Calculated properties

## SnGe3 (space group P3m1), sheared by +1.5% between the [1-100] and [11-20] axes
DFT (PBEsol) results
remark: without LO-TO splitting
highest zone-center phonon frequency: 269 cm-1

## ZrMoGeSi3 (space group Amm2)
vdW-DF results
volume: 16 Å³/atom